First-principles data

The neutral B_i defect in ScAl2B3N6 [Cm] (36-atom cell, from the pure elements) was studied in r2SCAN (remark: doubtful: a reported test of magnetic order or of stability may not show what is said of it), where its E_f equals 0.55 eV.
Within PET-MAD-S 1.6 (machine-learned potential), the neutral Ga_i defect in SrCa2Zn2Ga2 [R-3m] (28-atom cell, from the pure elements) is found to have an E_f of -0.51 eV.